We ran r²SCAN+rVV10 on TaNbPo4Te2 (space group Amm2, #38) and found that its total magnetic moment per atom is 0.0 μ_B/atom.